First-principles data

Crystal  Space group  Case  Method  Result
GaIn2P3  No. 156  -  PET-MAD-S 1.6 (machine-learned potential)  incompressibility 68 GPa
ordered Ge0.5Si0.5C  No. 186  in the SnSiC2 lattice  DFT-PBE  average nearest-neighbor distance ⟨dNN⟩ 2.017 Å; mean Ge-site bond distance (CN = 4) 2.089 Å
IrNiSi2  No. 26  -  DFT-PBE  electronic density of states near the Fermi level (within about 0.2 eV) 0.341 states/eV per atom
Bi6Se5Te  No. 156  -  PET-OMAD-S+D3(BJ) (machine-learned potential)  average volume per atom 28.1 Å3/atom